We ran DFT (r2SCAN) on CdS [F$\bar{4}$3m, no. 216] (under uniaxial tension along [100], all other stress components relaxed) and found that its true axial stress σ$_{t}$ under 1% tensile strain is 0.28 GPa, its true axial stress σ$_{t}$ under 2.5% tensile strain is 0.72 GPa, its true axial stress σ$_{t}$ under 5% tensile strain is 1.58 GPa, its true axial stress σ$_{t}$ under 7.5% tensile strain is 2.58 GPa, its true axial stress σ$_{t}$ under 10% tensile strain is 3.71 GPa and its true axial stress σ$_{t}$ under 12.5% tensile strain is 4.97 GPa.
We ran DD-RSH-CAM on Ge on Sb's site in BiSbTe3 [P2/m] (an ordered alloy) and found that its minimum Ge–Te interatomic distance in charge state -1 is 2.88 angstrom and its displacement of Ge from the lattice site in charge state -1 is 0.03 angstrom.
We ran DFT (r2SCAN) on the 11 O atoms (those within 4 Å of the defect) at an O vacancy (charge +2; the missing O was bonded to 2 Ga and 1 Zn; nearest metals Ga at 1.9 Å, Zn at 2.2 Å, Zn at 3.3 Å, Zn at 3.5 Å and Zn at 3.5 Å) in amorphous Ga-Zn oxide (Ga:Zn = 1:5) (remark: not checked against measurements; a learned potential made the glass; includes a lasting rearrangement of the glass; without the cell's charged background, about 0.2 eV higher per unit of positive charge) and found that its average initial-state O 1s core-level binding energy shift relative to the same atoms in the defect-free structure is 0.13 eV.
We ran r2SCAN+rVV10 on a lone Ta ad-atom on W(211) (remark: this method missed its lab check on barriers; the program warned about an electronic state; the slab's magnetism may be an artefact) and found that its hopping diffusion barrier E$_{hop}$ along the lowest-barrier direction is 0.716 eV, its activation energy for adatom hopping in the second easiest direction is 3.241 eV and its adatom–substrate atom exchange barrier is 2.080 eV.
We ran PBEsol ΔSCF on r2SCAN+rVV10 geometries on an F atom (bonded to 2 In of the surface) of reacted HF (split into F (on In) and H (on O)) on bare bixbyite In2O3(111) (coverage 0.56 per nm²) (remark: not checked against measurements; other products may be lower) and found that its chemical shift ΔE$_{b}$ of the fluorine 1s binding energy relative to fluorine bonded to hydrogen in HF vapour is -5.62 eV.
When polar orthorhombic (Pca21) Hf$_{0.5}$Zr$_{0.5}$O$_{2}$ with Er on 6.25% of the cation sites and compensating vacancies on 1.56% of the O sites (0% biaxially strained (111) film, disorder represented by a single Hf$_{15}$Zr$_{15}$Er$_{2}$O$_{63}$ SQS, concerted polarization flip along the tetragonal pathway) is calculated with HSE06 on r2SCAN+rVV10 geometries (remark: 4f levels left out), the computed E$_{gap}$ (at the transition state) is 5.3 eV.
We ran rev-vdW-DF2 on Al(C2H5)Cl2 adsorbed on Al/Cu-terminated θ-CuAl2(101) (remark: this method missed its lab check on binding energies) and found that its adsorption Gibbs free energy ΔG$_{ads}$(T, p) at T = 200 °C and p = 10 Pa, harmonic approximation is -0.18 eV, its adsorption Gibbs free energy ΔG$_{ads}$(T, p) at T = 300 °C and p = 10 Pa, harmonic approximation is 0.09 eV and its adsorption Gibbs free energy ΔG$_{ads}$(T, p) at T = 400 °C and p = 10 Pa, harmonic approximation is 0.35 eV.
When CuI [F$\bar{4}$3m, no. 216] (under uniaxial tension along [111], all other stress components relaxed) is calculated with DFT-PBEsol (remark: the same calculation in r2SCAN missed its lab check; the functionals may not fail in the same way), the ideal tensile strength (ITS, first local maximum in true stress) is 8.49 GPa.
When thermal ALD of Cu on Cu(111) from [Cu(iPr-amd)]2, then NH3, then H2 (doses: 10 Pa for 2 s then 100 Pa for 10 s then 100 Pa for 10 s, with 5 s purges, iPr-amd: N,N'-diisopropylacetamidinate) is calculated with a mean-field microkinetic model on rev-vdW-DF2 (worse than guessing on published processes) (remark: this model missed its lab check; the precursor already loosens a ligand as it lands; the model has no sink for the precursor's carbon, so any that stays limits growth; unlimited, CVD-like growth from an endless supply of gas, with solid C favoured), the net growth per cycle (GPC) of Cu at 400 °C is 21000 atoms/nm².
We ran DFT-PBEsol on Sr,W co-doped antipolar orthorhombic Pbca HfO$_{2}$ with 3.12% Sr and 3.12% W on the cation sites (cell and ions relaxed to zero stress, single Hf$_{30}$SrWO$_{64}$ SQS cell) (remark: not checked against measurements) and found that its total energy difference with respect to the polar Pca2_1 polymorph is -18.1 meV per formula unit.
We ran r2SCAN+rVV10 on perovskite (BaTiO$_{3}$)_8 containing 2 Ba-site Ca and 2 Ti-site Zr (one special quasirandom structure, stress-free, monoclinic Cm) (remark: not checked against measurements; its symmetry isn't settled) and found that its average distance from Ca to its bonded neighbors is 2.561 angstrom, its shortest Ca bond length is 2.398 angstrom, its Ca-site ECoN is 7.1, its maximum calcium offset with respect to its site in the ideal structure is 0.54 angstrom, its average distance from Ba to its bonded neighbors is 2.860 angstrom and its shortest Ba bond length is 2.780 angstrom.
When an In atom (neighbours O at 2.10, 2.13, 2.14, 2.15 and 2.25 Å; nearest metal In at 3.17 Å; 7.23 Å from the defect) at an O vacancy holding one H (charge 0; as H on metal; the missing O was bonded to 2 In and 1 Ga; nearest metals Ga at 2.0 Å, In at 2.0 Å, In at 2.1 Å, In at 3.7 Å and Ga at 3.7 Å) in amorphous indium-gallium oxide (1:1 In:Ga) is calculated with DFT (r2SCAN) (remark: a learned potential made the glass; it may ionize in a larger cell; this form is never the stable one in HSE06), the N$_{s}$↑ − N$_{s}$↓ in the atom's PAW sphere is 0.004 electrons, the atomic p spin population (PAW sphere) is 0.000 electrons and the l = 2 spin population in the atom's PAW augmentation sphere is 0.000 electrons.
We ran LC-ωPBE-D3(BJ)/SMD//B3LYP-D4 on Si–Ge bond cleavage in Si(OH)$_{3}$-Ge(SiH$_{3}$)$_{3}$ (a cluster model of SiGe) by HF in aqueous solution (microsolvated by 3 extra waters, 1 mol/L etchant, associative route) (remark: this method missed its lab check) and found that its ΔG$_{RC}$ relative to isolated reactants (T = 25 °C) is 20.8 kJ mol⁻¹, its free energy of the Si–F bond-forming transition state TS1 relative to the isolated reactants at 25 °C is 57.6 kJ mol⁻¹, its Gibbs free energy of the first intermediate (adduct) relative to the separated reactants at 25 °C is 43.6 kJ mol⁻¹, its Gibbs free energy of TS2 (Si–Ge bond cleavage) relative to the separated reactants at 25 °C is 57.9 kJ mol⁻¹, its ΔG(IM2) relative to isolated reactants (bond cleaved, new group on central atom, T = 25 °C) is 36.4 kJ mol⁻¹ and its relative Gibbs energy of the third transition state (hydrogen transfer, 25 °C, separated reactants = 0) is 32.4 kJ mol⁻¹.
We ran r2SCAN on HSE06 geometries on the ($\mathrm{Sc_{Hf}}$ + $\mathrm{C_{O}}$) complex in baddeleyite-type HfO$_{2}$ (charge +1, spin 1, on the O site with 3 Hf at a mean 2.08 Å, about C1 symmetry, nucleus: Hf with 6 O at 2.04 to 2.27 Å and 1 C at 2.46 Å, 2.46 Å from the atom with the most spin) (remark: the ground state is unsure) and found that its spin-up minus spin-down electron count in the atom's Voronoi cell is 0.091 electrons.
When an O atom (bonded to 1 In, 2 Ga and 1 Zn; to 1 In and 2 Ga without the defect; 2.68 Å from the defect) at an O vacancy (charge +2; the missing O was bonded to 2 Ga and 2 Zn; nearest metals Ga at 1.7 Å, Zn at 2.1 Å, Ga at 2.5 Å, Zn at 2.7 Å and Ga at 3.1 Å) in InGaZnO$_{4}$ (amorphous, low density, 4.75 g/cm³) is calculated with HSE06 on r2SCAN geometries (remark: such values missed their lab check; a learned potential made the glass; includes a lasting rearrangement of the glass), the ¹⁷O C_Q is 5.20 MHz.
We ran DFT (r2SCAN) on Cl-doped MgZnO$_{2}$ (Pmc2₁) with 1.56% of the O sites replaced by Cl (6.6×10²⁰ cm⁻³) (ordered alloy, periodic array of neutral dopants, site beside 2 Mg and 2 Zn, at the undoped r2SCAN lattice, site symmetry m, no spin-orbit coupling) (remark: not checked against measurements; another form is close in energy, and other methods may prefer it) and found that its dopant scattering strength for electrons 0.78 eV from the band edge at scattering vector 0.56 Å⁻¹, as rms matrix element times cell volume is 47 eV Å³.
We ran r2SCAN ΔSCF on r2SCAN+rVV10 geometries on a surface Zr atom (bonded to 6 O, and to O of the adsorbate; 1.1 Å below the adsorbate-free surface's top heavy atom) beside intact adsorbed SiMe3(OMe) on bare m-ZrO$_{2}$($\bar{1}$11) surface (surface concentration Γ = 0.75 nm⁻²) (remark: its lab check passed, but had no case like this; at best metastable, as a reacted form is lower; less sure for a transition metal in a compound) and found that its Zr 3d5/2 CLS relative to the substrate component is 0.28 eV, its Zr 3d5/2 XPS shift due to initial-state effects, measured from the substrate's own peak is 0.26 eV and its final-state component of the Zr 3d5/2 CLS (referenced to the substrate line) is 0.02 eV.
When stepped Ir(211) with an adsorbed layer of atomic N (9.6 at./nm² of N) is calculated with rev-vdW-DF2 (remark: this method missed its lab check on pure metals; metastable, as a structure with two adatoms bonded lies lower), the average adsorption energy per N atom relative to NH$_{3}$(g) − 3/2 H$_{2}$(g), negative if exothermic is 1.03 eV.
We ran hybrid DFT (HSE06) on the ($\mathrm{N_{i}}$ + $\mathrm{As_{N}}$) complex in wurtzite GaN (total magnetic moment 0 μB for q = +3 and 1 μB for q = +2) (remark: it has rearranged away from the named sites; one charge is never the lowest (negative U); one vibration describes it poorly; such barriers missed their lab check, and real ones can be far lower) and found that its classical barrier to hole trapping by the defect in charge state +2, from configuration-coordinate curves is 0.00 eV.
We ran LDA on r2SCAN+rVV10 geometries on the RuAl(110)/wz-ZnO(0001)/RuAl(110) stack in short circuit (ferroelectric: 8 cation layers, single domain, electrodes: CsCl-type RuAl strained to the ferroelectric, interfaces: abrupt) (remark: not checked against measurements; the electrode is strained by up to 6.2%; an electrode reconstructed; carriers spilled into the film in r2SCAN+rVV10, so barriers and fields reflect a pinned band edge, not the interface) and found that its out-of-plane electric field in the film (negative when opposite to the polarization) is 5.5 MV/cm.
We ran DFT (r2SCAN) on an H atom (neighbours In at 1.91 Å (which has 6 O), In at 2.14 Å (5 O), In at 2.40 Å (5 O); nearest O at 2.41 and 2.45 Å) at an O vacancy holding one H (charge +1; as H on metal; the missing O was bonded to 4 In; nearest metals In at 2.0 Å, In at 2.3 Å, In at 2.4 Å, In at 2.5 Å and In at 3.3 Å) in amorphous indium-gallium oxide (2:1 In:Ga) (remark: such values missed their lab check, which had only other elements; a learned potential made the glass; includes a lasting rearrangement of the glass) and found that its C_Q(²H) is 0.031 MHz and its electric-field-gradient (EFG) asymmetry η is 0.86.
When the first transition state in the aqueous oxidation of the Si-Si bond of SiF3-Si(GeH3)3 (a cluster model of SiGe) by peracetic acid (3 further explicit waters, etchant at 1 mol/L, multistep oxidation; at this point: Si-O forms and H transfer) is calculated with ωB97M-V/SMD//B3LYP-D4, the Wiberg index of the scissile Si–Si bond to the leaving group is 0.90, the IAO partial charge of the central Si is 1.67 e, the IAO atomic charge on the departing Si atom is -0.14 e and the Wiberg bond index (WBI) for the incipient Si–O bond is 0.28.
We ran B3LYP-D4/C-PCM on the first intermediate in the aqueous oxidation of the Si-Si bond of Si(OH)F-Si on an edge of a ten-atom cage cut from silicon and capped with H, as on a (100) face (a cluster model of silicon) by peracetic acid with HF (3 further explicit waters, etchant at 1 mol/L, its parts already together, multistep oxidation; at this point: adduct) and found that its internuclear distance of the scissile Si–Si bond to the leaving group is 2.372 angstrom.
When the reaction La-O + HCl → La-Cl + H-O of one molecule with one La-O bond in amorphous La2Hf2O7 (at one 2.55 Å bond picked as typical, with the attacked La bonded to 8 O, and the leaving O to 1 Hf and 3 La at angles of 101°, 111° and 115° to the bond) is calculated with r2SCAN+rVV10 (remark: a learned potential made the glass; other bonds change too; the molecule falls apart with no barrier; the attacked bond doesn't fully break; includes a lasting rearrangement of the glass), the change in zero-point energy on reaction (from the free molecule and the empty glass) is 0.14 eV.
We ran HISS on interstitial iron close to the interface of SiO$_{2}$ with the (001) face of silicon (model 2) (1.5 Å into the Si from interface 1, bonded to 4 O at charge +2, bonded to 6 Si at charge -2, Fermi level at the VBM of Si, against bcc Fe) (remark: one site in one model; includes a wider rearrangement of the stack; its rebonding leaves an atom further out short of a bond; the defect moves or rebonds away from this site; a hybrid's energy for a metal is a doubtful reference; not checked against measurements) and found that its E^f (q = -2) is 6.80 eV.
We ran HSE06 on r2SCAN geometries on an O atom (bonded to 1 In and 3 Zn; 3.00 Å from the defect) at interstitial H (charge +1; as a hydroxyl; nearest metals Zn at 2.2 Å, Zn at 2.3 Å, Zn at 2.4 Å, Zn at 2.5 Å and Zn at 2.6 Å) in amorphous indium-zinc oxide (1:5 In:Zn) (remark: such values missed their lab check; a learned potential made the glass) and found that its ¹⁷O C_Q is -3.75 MHz.
When AlH(CH3) adsorbed on Al/Ir-terminated IrAl(110) precovered with 15.6 Ir per nm² (1.02 nm² cell) is calculated with rev-vdW-DF2 (remark: a bond is so stretched that an adsorbate may be little more than its pieces; an adsorbed state may be short-lived), the sum of net atomic Bader charges over the adsorbate is 1.28 e, the work function shift upon adsorption is -0.33 eV and the highest harmonic wavenumber of the adsorbate is 3027 cm^-1.
When interstitial Si in Mg3CdTe4 [P-43m] (an ordered alloy) is calculated with hybrid DFT (HSE06) (remark: a lower state may be missing; the guest may have taken a host atom's site; spin-orbit coupling matters here, and is left out; the host's gap may be too narrow; this method missed its lab check), the (+4/+2) transition level above the valence band is 0.36 eV and the (+4/+2) transition level below the conduction band is 2.39 eV.
When the reaction Mo(CH2CHCH2)Cp(CO)2* + H* → Mo(CH2CHCH2)(CO)2* + CpH* on Mo(321) precovered with 10.8 H per nm² (A = 1.67 nm²) is calculated with harmonic transition-state theory on rev-vdW-DF2 (remark: this method missed its lab check on clean surfaces' barriers; an adsorbate's ring lies on the surface, and has nearly left its metal; the barrier may be too high, as the path starts above the reactants' lowest state; a lower path, on which other bonds change too, may exist; the barrier may be too low, as DFT didn't follow the whole path; DFT didn't follow the whole path; may be too fast, as any rise to the separated fragments isn't counted), the log10 of the forward rate constant in s⁻¹ at 200 °C, per site at unit coverages is -6.8, the log10 of the forward rate constant in s⁻¹ at 300 °C, per site at unit coverages is -3.1 and the log10 of the forward rate constant in s⁻¹ at 400 °C, per site at unit coverages is -0.5.
When Hf on La's site next to a vacancy of La in hexagonal La2O3 [P-3m1] (charge +1, spin 1/2, about C1 symmetry, nucleus: Hf with 6 O at 2.09 to 2.17 Å, part of the defect, 3.99 Å from the atom with the most spin) is calculated with r2SCAN on HSE06 geometries (remark: a lower, rearranged state exists), the spin-up minus spin-down electron count in the atom's Voronoi cell is 0.000 electrons.
We ran DFT (r2SCAN) on GaSb [F$\bar{4}$3m, no. 216] (relaxed (111)[11$\bar{2}$] shear, constant hydrostatic P = 4 GPa, stress and strain measured from the pressurized state) and found that its normal strain ε$_{n}$ across the shear plane at γ = 1.4% is 0.0 %, its normal strain ε$_{n}$ across the shear plane at γ = 3.5% is 0.0 %, its normal strain ε$_{n}$ across the shear plane at γ = 7% is 0.1 %, its normal strain ε$_{n}$ across the shear plane at γ = 10.5% is 0.1 %, its normal strain ε$_{n}$ across the shear plane at γ = 14% is 0.1 % and its normal strain ε$_{n}$ across the shear plane at γ = 17.5% is 0.1 %.
We ran hybrid DFT (HSE06) on Pd on Al's site in wurtzite AlN [P63mc] (charge +2, spin 1/2, about Cs symmetry, nucleus: Al with 4 N at 1.86 to 1.94 Å, 3.14 Å from the atom with the most spin, mean of 4 alike) (remark: the isotropic part lacks core polarization) and found that its smallest-magnitude principal value of the ²⁷Al hyperfine tensor is -6.19 MHz, its intermediate-magnitude principal component of A(²⁷Al) is -6.99 MHz and its largest-magnitude principal value of the ²⁷Al hyperfine tensor is -7.28 MHz.